According to ωB97M-V//ωB97X-D3(BJ), the gas-phase dissociative electron attachment e⁻ + HfF4(AsH3) → HfF4⁻ + AsH3 (remark: not checked against measurements) has a thermochemical threshold at 0 K of -0.07 eV.
At the ωB97M-V//ωB97X-D3(BJ) level, the gas-phase ion-pair formation e⁻ + SiCl2(NHtBu) → SiCl2⁻ + NHtBu⁺ (rearranged) + e⁻ (remark: not checked against measurements) shows a thermochemical threshold at 0 K of 6.25 eV.
At the PBE0-D3(BJ)//ωB97X-D3(BJ) level, the dissociative attachment process e + PCl3 → Cl + PCl2⁻ in the gas phase (remark: not checked against measurements) shows a thermochemical threshold at 0 K of 1.76 eV.
At the PBE0-D3(BJ)//ωB97X-D3(BJ) level, ion-pair production in the gas phase (e + COF2 → CF2⁺ + O⁻ + e) (remark: not checked against measurements) shows a thermochemical threshold at 0 K of 16.66 eV.
According to ωB97M-V//ωB97X-D3(BJ), the gas-phase dissociative ionization e⁻ + LaCl3(AsH3) → LaCl3⁺ + AsH3 + 2 e⁻ (remark: not checked against measurements) has a thermochemical threshold at 0 K of 10.68 eV.
At the PBE0-D3(BJ)//ωB97X-D3(BJ) level, the gas-phase dissociative electron attachment e⁻ + TiEt → Ti + C2H5⁻ (remark: not checked against measurements; a ground state's spin is unsure) shows a thermochemical threshold at 0 K of 2.59 eV.
At the PBE0-D3(BJ)//ωB97X-D3(BJ) level, the gas-phase dissociative ionization e⁻ + SnCl2(NH3) → SnCl(NH3) + Cl⁺ + 2 e⁻ (remark: not checked against measurements) shows a thermochemical threshold at 0 K of 17.11 eV.
At the B2GP-PLYP-D3(BJ)//ωB97X-D3(BJ) level, the gas-phase dissociative ionization e⁻ + Ga(OiPr) → Ga + OiPr⁺ (rearranged) + 2 e⁻ (remark: not checked against measurements) shows a thermochemical threshold at 0 K of 9.85 eV.
At the PBE0-D3(BJ)//ωB97X-D3(BJ) level, the gas-phase dissociative electron attachment e⁻ + Hf(OH) → Hf + OH⁻ (remark: not checked against measurements; an atom's spin-orbit lowering may be too small) shows a thermochemical threshold at 0 K of 3.98 eV.
At the CCSD(T)//ωB97X-D3(BJ) level, dissociative electron capture by gaseous PO2(OH) to form the PO2⁻ anion and neutral OH (remark: not checked against measurements) shows a thermochemical threshold at 0 K of 1.14 eV.
At the PBE0-D3(BJ)//ωB97X-D3(BJ) level, the electron-induced breakup of a free Cu(N2) molecule into atomic copper, the N2⁺ cation and 2 outgoing electrons (remark: not checked against measurements) shows a thermochemical threshold at 0 K of 15.75 eV.
At the ωB97M-V//ωB97X-D3(BJ) level, the gas-phase dissociative ionization e⁻ + Sn(NH2)3 → Sn(NH2)2 + NH2⁺ + 2 e⁻ (remark: not checked against measurements) shows a thermochemical threshold at 0 K of 12.33 eV.
At the B2GP-PLYP-D3(BJ)//ωB97X-D3(BJ) level, the gas-phase dissociative ionization e⁻ + Al(iBu)3 → Al(iBu)2⁺ + iBu + 2 e⁻ (remark: not checked against measurements) shows a thermochemical threshold at 0 K of 8.94 eV.
According to ωB97M-V//ωB97X-D3(BJ), the gas-phase ion-pair formation e⁻ + Rh(EtCp)(CO) → Rh(EtCp)⁻ + CO⁺ + e⁻ (remark: not checked against measurements; a ground state's spin is unsure) has a thermochemical threshold at 0 K of 15.48 eV.
According to ωB97M-V//ωB97X-D3(BJ), the gas-phase ion-pair formation e⁻ + SnMe3(SiCl3) → SnMe3⁺ + SiCl3⁻ + e⁻ (remark: not checked against measurements) has a thermochemical threshold at 0 K of 6.33 eV.
According to B2GP-PLYP-D3(BJ)//ωB97X-D3(BJ), the gas-phase dissociative electron attachment e⁻ + SiEt2Cl → SiEtCl⁻ + C2H5 (remark: not checked against measurements) has a thermochemical threshold at 0 K of 1.37 eV.
According to PBE0-D3(BJ)//ωB97X-D3(BJ), the gas-phase dissociative electron attachment e⁻ + CrO2(NH2)2 → CrO(NH2)2⁻ + O (remark: not checked against measurements; the double hybrid and the other functionals disagree; a structure keeps a stray imaginary mode) has a thermochemical threshold at 0 K of 3.12 eV.
According to ωB97M-V//ωB97X-D3(BJ), the gas-phase ion-pair formation e⁻ + GeCl2(OtBu) → GeCl(OtBu)⁺ + Cl⁻ + e⁻ (remark: not checked against measurements) has a thermochemical threshold at 0 K of 7.52 eV.
According to B2GP-PLYP-D3(BJ)//ωB97X-D3(BJ), the gas-phase dissociative electron attachment e⁻ + BMe2Cl → BMeCl + CH3⁻ (remark: not checked against measurements) has a thermochemical threshold at 0 K of 4.44 eV.
According to ωB97M-V//ωB97X-D3(BJ), electron-impact dissociative attachment of MoOF4 gas forming MoOF3 and F⁻ (remark: not checked against measurements) has a thermochemical threshold at 0 K of 0.92 eV.
At the r2SCAN-D4//ωB97X-D3(BJ) level, the gas-phase dissociative ionization e⁻ + P(OEt)3 → P(OEt)2 + OEt⁺ (rearranged) + 2 e⁻ (remark: not checked against measurements) shows a thermochemical threshold at 0 K of 10.07 eV.
According to PBE0-D3(BJ)//ωB97X-D3(BJ), the gas-phase dissociative electron attachment e⁻ + RuCl3(OH) → RuCl2(OH) + Cl⁻ (remark: not checked against measurements; a ground state's spin is unsure) has a thermochemical threshold at 0 K of -1.02 eV.
At the r2SCAN-D4//ωB97X-D3(BJ) level, the gas-phase dissociative ionization e⁻ + SeCl(OMe) → SeCl⁺ + OCH3 + 2 e⁻ (remark: not checked against measurements) shows a thermochemical threshold at 0 K of 11.41 eV.
According to B2GP-PLYP-D3(BJ)//ωB97X-D3(BJ), dissociative electron capture by gaseous SnCl3(NSi2H6) to form the SnCl3⁻ anion and neutral NSi2H6 (remark: not checked against measurements) has a thermochemical threshold at 0 K of -0.67 eV.
According to r2SCAN-D4//ωB97X-D3(BJ), ion-pair dissociation of gaseous Cu(PF3) into Cu⁺ and PF3⁻ by electron impact (remark: not checked against measurements) has a thermochemical threshold at 0 K of 9.13 eV.
At the r2SCAN-D4//ωB97X-D3(BJ) level, the gas-phase dissociative ionization e⁻ + AlBr3(SMe2) → AlBr2(SMe2) + Br⁺ + 2 e⁻ (remark: not checked against measurements) shows a thermochemical threshold at 0 K of 16.22 eV.
According to CCSD(T)//ωB97X-D3(BJ), the process e⁻ + GaH3(NH3) → GaH2(NH3)⁻ + H (DEA, gas phase, product anion as loosely associated fragments) (remark: not checked against measurements) has a thermochemical threshold at 0 K of 2.84 eV.
According to r2SCAN-D4//ωB97X-D3(BJ), the appearance of Cl⁺ from gaseous SnCl(NH2)3 under electron impact (co-products: Sn(NH2)3 + 2 e⁻) (remark: not checked against measurements) has a thermochemical threshold at 0 K of 16.81 eV.
At the ωB97M-V//ωB97X-D3(BJ) level, the gas-phase ion-pair formation e⁻ + SrH2 → SrH⁺ + H⁻ + e⁻ (remark: not checked against measurements) shows a thermochemical threshold at 0 K of 6.94 eV.
At the PBE0-D3(BJ)//ωB97X-D3(BJ) level, the gas-phase ion-pair formation e⁻ + CoMe(CO) → CoMe⁻ + CO⁺ + e⁻ (remark: not checked against measurements; a ground state's spin is unsure) shows a thermochemical threshold at 0 K of 14.89 eV.
According to PBE0-D3(BJ)//ωB97X-D3(BJ), the gas-phase ion-pair formation e⁻ + TiEtCl3 → TiEtCl2⁺ + Cl⁻ + e⁻ (remark: not checked against measurements) has a thermochemical threshold at 0 K of 8.25 eV.
At the r2SCAN-D4//ωB97X-D3(BJ) level, dissociative ionization of gas-phase MoOF4 by electron impact to give MoF4⁺ + O + 2e⁻ (remark: not checked against measurements) shows a thermochemical threshold at 0 K of 15.50 eV.